Compound	Symmetry	Case	Functional	Remark	Result
alpha-alumina	-	substitutional hafnium impurity at the aluminum site paired with a substitutional magnesium impurity at the aluminum site, charge +1, spin 1/2, about C1 symmetry, nucleus: Al with 6 O at 1.85 to 1.96 Å, 1.94 Å from the atom with the most spin	r2SCAN on HSE06 geometries	-	²⁷Al quadrupolar coupling constant 3.45 MHz; spin density integrated over the atom's Voronoi cell -0.004 electrons
(001) SnF4	-	reaction Sn* + 4 F* + PEt3(g) → Sn vacancy + SnF4(PEt3)(g) at a top Sn atom (originally bonded to 6 F), lateral cell area of 1.65 nm²	RPBE//r2SCAN+rVV10	not checked against measurements	net reaction energy per atom removed 0.35 eV
a-In-Ga-O (cation ratio In:Ga = 3:1)	-	In atom (bonded to 6 O at 2.09 to 2.40 Å), pristine structure from quench run 7	LAK on r2SCAN geometries	such values missed their lab check, which had only other elements; a learned potential made the glass; the sign means little, as η is near 1	quadrupole coupling constant C_Q of ¹¹⁵In -235 MHz
aqueous conversion of [Fe(C6H19N4)(OH)(H2O)2]³⁺ (distorted octahedral, sextet, ligand bound by 3 amine N, protonated at amine N) to [Fe(C6H20N4)(OH)2(H2O)]³⁺ (square pyramidal, sextet, ligand bound by 2 amine N, protonated at amine N ×2)	-	balanced by liquid water; ligand, in any protonation state: triethylenetetramine	PBE0-D3(BJ)/SMD//B3LYP-D4 with no outer waters	not checked against measurements	change in standard Gibbs free energy at 25 °C 17.2 kJ mol⁻¹
titanium disilicide	Cmcm, #63	phosphorus interstitial migration, P displacing Si from its lattice site at rest, top saddle point for migration within (010), 4 Si + 1 Ti neighbours, Si host atoms off their ideal sites	r²SCAN	-	closest P-Si contact 2.09 Å; closest P-Ti contact 2.18 Å; P–vacancy distance (vacancy on the nearest ideal Si site) 1.36 Å; site-to-site distance d for the P jump 2.00 Å
16-formula-unit rock-salt MgO supercell with 2 Ti_Mg and 4 Li_Mg	-	lowest-energy arrangement found, stress-free, space group C2/m, pseudocubic axes with a ≤ b ≤ c, single domain at 0 K, clamped strain	r2SCAN+rVV10 with PBEsol's Born charges and ε∞	this method missed its lab check; r2SCAN+rVV10 misses the rise in permittivity seen in real (Be,Mg)O films	min. principal dielectric constant (static) 13.6; middle eigenvalue of the static dielectric tensor 13.7; largest eigenvalue of the static dielectric tensor 16.1
α-cristobalite SiO2(101) with 4.9 OCH3 per nm²	-	N atom (in NH2; bonded to 2 H, and to C of the surface; accepting an H bond from O, donating an H bond to O) of reacted NH3 (split into CH5N (with CH3 from the slab, with no bond to the surface) and H (on O)), coverage 0.61 per nm²	PBEsol ΔSCF on r2SCAN+rVV10 geometries	its lab check passed, but had no case like this; other products may be lower	N 1s core ionization energy (relative to the vacuum level of the surface with no adsorbate, calibrated using one experimental peak) 404.44 eV
N2 on GaN(0001) with the top Ga atoms 75% NH2- and 25% NH3-covered	-	adsorbed as the whole molecule, 0.95 per square nanometre	ωB97M-V//r2SCAN+rVV10	not checked against measurements; the slab has an unscreened polarization field	E_ads (negative for stable adsorption) -0.11 eV
HfZrO4	Pc	F on O's site next to Y on Hf's site, polar orthorhombic phase, Hf and Zr in alternate (001) planes, charge +1, spin 1/2, on the O site with 2 Hf and 1 Zr at a mean 2.11 Å, about C1 symmetry, nucleus: Y with 1 F at 2.20 Å and 6 O at 2.20 to 2.35 Å, part of the defect, 2.35 Å from the atom with the most spin	DD-PBE0 on HSE06 geometries	a lower, rearranged state exists	spin density integrated over the atom's Voronoi cell -0.002 electrons
excess Ti atom in non-crystalline HfO2	-	q = +1 e, Fermi level in mid-gap, arithmetic mean over the global-minimum sites of the cells	DD-PBE0 on r2SCAN geometries	not checked against measurements; a learned potential made the glass; an electronic state is unsure; the glass settled further in some cells; charge or spin leaves the guest in some cells	solution energy relative to a free titanium atom -5.34 eV
amorphous In-Ga-Zn oxide (In:Ga:Zn = 3:2:1)	-	O atom (bonded to 1 In and 2 Ga; 3.03 Å from the defect) at an O vacancy holding two H (charge +2; as one H on metal and a hydroxyl; the missing O was bonded to 1 In, 1 Ga and 1 Zn; nearest metals Zn at 1.9 Å, Ga at 1.9 Å, In at 2.3 Å, Ga at 3.3 Å and In at 3.7 Å)	r²SCAN	such values missed their lab check; a learned potential made the glass	nuclear quadrupole coupling constant C_Q of ¹⁷O 4.39 MHz; quadrupolar asymmetry parameter ηQ 0.85
4H-SiC(0001):OH, with a 1:1 ratio of OH to top-layer Si atoms	-	ordered monolayer of the aminosilane C14H16F17NSi (O-H* + R-SiMe2(NMe2) → O-SiMe2R* + HNMe2, R = 1H,1H,2H,2H-perfluorodecyl), 2.04 × 10¹⁴ molecules/cm², 1 per cell	BEEF-vdW on rev-vdW-DF2 geometries	not checked against measurements; on the hexagonally stacked one of this polytype's two terraces; the reference surface relaxed to a lower form	SAM formation energy per molecule vs the unfunctionalized surface and gas-phase precursor (negative if exothermic) -0.92 eV
cubic Y2O3	Ia-3	Si on Y's site next to Zr on Y's site, charge 0, C1 symmetry, local vibrational mode: the highest of 3	PBEsol at r2SCAN's lattice	its lab check passed, but had no case like this	harmonic vibrational wavenumber 723 cm-1
otherwise bare AlN(0001) with a 2x2 array of Al adatoms	-	neutral Y atom on Al's site, periodic cell with a 1.00 nm² cross section	r2SCAN+rVV10	includes a rearrangement of the surface	Hirshfeld charge of the Y atom (in an adatom's place) 0.46 e; Hirshfeld charge of the Y atom (in the top atomic layer (a site that bears an adatom)) 0.63 e; Hirshfeld charge of the Y atom (in the top atomic layer (a threefold site)) 0.64 e; Hirshfeld charge of the Y atom (in the third atomic layer) 0.64 e; Hirshfeld charge of the Y atom (in the fifth atomic layer) 0.65 e
wurtzite AlN	P63mc	C on N's site next to Zr on Al's site, in its lowest form at each charge	HSE06	not checked against measurements	ΔEf (q = +1, EF = E_VBM) at a hydrostatic volume change ΔV/V0 = -1.5% 226 meV; ΔEf (q = +1, EF = E_VBM) at a hydrostatic volume change ΔV/V0 = +1.5% -219 meV; change in defect formation energy at -2% biaxial strain in the (001) plane for charge state +1, with the Fermi level at the VBM 511 meV; change in defect formation energy at +2% biaxial strain in the (001) plane for charge state +1, with the Fermi level at the VBM -508 meV; E_form(ε = -1%) − E_form(ε = 0), uniaxial σ ∥ [100], q = +1, EF = EV, lowest-energy orientation 85 meV; E_form(ε = +1%) − E_form(ε = 0), uniaxial σ ∥ [100], q = +1, EF = EV, lowest-energy orientation -90 meV
transition state for the gas-phase ligand-exchange reaction SiH2I2 + TiCl4 → SiHClI2 + TiHCl3	-	on the S = 0 spin surface	ωB97X-D3(BJ)	-	bond-forming Ti···H distance 1.80 Å; BO_Mayer(Ti–H) of the forming bond 0.43
HfO2(001) (monoclinic, hydroxylated, 7.6 bridging OH/nm²)	-	band of the antisymmetric Hf-O stretch of OH bonded to two Hf (mixed with the bend of OH bonded to two Hf; symmetric Hf-O stretch of OH bonded to two Hf; 3 modes per cell) at the reacting site before the step O-H* + MoO2Cl2 → O-MoO2Cl* + HCl, lateral cell size 1.1 nm²	PBEsol	not checked against measurements; less sure, as it couples to atoms that were held	absolute IR intensity A per cell (E-field perpendicular to the surface) 8.8 km/mol
fluorine atom adsorbed on the (100) surface of tungsten	-	1.2 F/nm², most stable site	RPBE on rescaled rev-vdW-DF2 geometries	the same calculation in rev-vdW-DF2 missed its lab check on pure metals	F adsorption energy, reference gaseous HF minus one-half H2, negative = exothermic -1.61 eV
inward N diffusion at Ru(10-10)	-	10.1 nitrogen adatoms per square nanometer (7 per cell), all left on the surface but the most weakly bound, which moves from its best surface site to its best buried site no deeper than 2.15 Å	RPBE on rescaled rev-vdW-DF2 geometries	not checked against measurements; metastable, as a structure with two adatoms bonded lies lower; the saddle leads to a state with another adatom moved	zero-point-exclusive overall barrier height 0.86 eV
clean Si0.5Ge0.5(100)-p(2×2) with asymmetric dimers after uptake of 9.8 Br/nm²	-	removal of one surface atom as SiBr3(g), lateral cell area of 1.23 nm²	rev-vdW-DF2//r2SCAN+rVV10	not checked against measurements; a rebuilt layer, which a real surface needn't reach; an upper bound; one random arrangement of the alloy	removal energy at the easiest site found, with any ligands taken from the surface 2.49 eV
GaF3(01-12) surface at a six-coordinate site	-	reaction Ga(HCOO)* + 2 F* → Ga vacancy + GaF2(HCOO)(g) at a top Ga atom (originally bonded to 6 F), lateral cell area of 2.01 nm²	HSE06-D3(BJ)//r2SCAN+rVV10	not checked against measurements; a state may be metastable	etch product desorption energy 4.73 eV
F-decorated V_N near the interface between Si3N4 and the polar GaN surfaces	-	in the GaN, 3.9 Å away from interface 1 with Si3N4, gallium face (0001)	HSE06	one site in one model; not checked against measurements	energy change upon passivation, with atoms supplied by or released as F2 molecules and the Fermi energy at the center of the GaN bandgap (negative when exothermic) -4.23 eV; passivation energy E_pass (HF in, 1/2 H2 out, negative = exothermic) at midgap Fermi level of GaN -1.33 eV
SiH3N(CH3)2(a) → SiH2N(CH3)2(a) + H(a) on Si-terminated NbSi2(10-12) predosed to a coverage of 6.5 Br atoms/nm²	-	simulation cell of 1.53 nm² in the surface plane	harmonic transition-state theory on RPBE//rev-vdW-DF2	the surface itself rearranges; the layer rearranges into a higher form than its reference, and a lower one may exist; getting through the layer probably has a higher barrier; may be too fast, as any rise to the separated fragments isn't counted; the reactant is unbound in this method, so this means little	decadic logarithm of the forward rate coefficient in s⁻¹ at 200 °C -8.6; decadic logarithm of the forward rate coefficient in s⁻¹ at 300 °C -5.5; decadic logarithm of the forward rate coefficient in s⁻¹ at 400 °C -3.3
amorphous In-Ga oxide (In:Ga = 1:5)	-	O atom (bonded to 1 In and 2 Ga; 2.98 Å from the defect) at an O vacancy (charge +2; the missing O was bonded to 1 In and 2 Ga; nearest metals Ga at 2.5 Å, In at 2.7 Å, In at 3.4 Å, Ga at 3.6 Å and Ga at 3.7 Å)	r²SCAN	not checked against measurements; a learned potential made the glass; includes a lasting rearrangement of the glass; without the cell's charged background, about 0.2 eV higher per unit of positive charge; with the core hole its sign may differ	initial-state O 1s binding energy relative to the average for oxygen in the defect-free film 0.07 eV; initial-state O 1s core-level binding energy shift relative to the same atom in the defect-free structure -0.12 eV